formula & space group & method & lightness (L*) & a* value & b* (CIELAB color) & chroma in the CIE L*a*b* colour space \\
\hline
Mg4PtAg3 & P4/mmm & r²SCAN & 89 & 3 & 1 & 3 \\
Sr$_{2}$Ir$_{3}$ZnSi$_{4}$ & No. 115 & r²SCAN & 79 & 10 & 6 & 12 \\